Calculated properties

compound; space group; method; remark; mixing energy relative to Sr₄Zn₃F₁₄ and Ba₄Zn₃F₁₄ in the P6̄2m structure [meV/atom]
trigonal Zn₃Sr₂Ba₂F₁₄; P3; B3PW91; doubtful: it includes the strain energy of another functional's geometry; 3.322